r2SCAN predicts that an interfacial N dangling bond backed by two Si and one Ga, with F added, in Si3N4 on the polar faces of Al0.25Ga0.75N (1.1 Å into amorphous Si3N4 from interface 1 (metal-polar Al0.25Ga0.75N(0001)/Si3N4)) (remark: one site in one model; one charge is only metastable; the glass itself may hold the carrier; a lower structure may be missing; the passivant doesn't stay bonded at the defect; the defect moves or rebonds away from this site; the carrier is trapped on other atoms nearby; the same calculation in HSE06 missed its lab check) has an E(+1/-1) − EV, with EV of Al0.25Ga0.75N of 0.49 eV.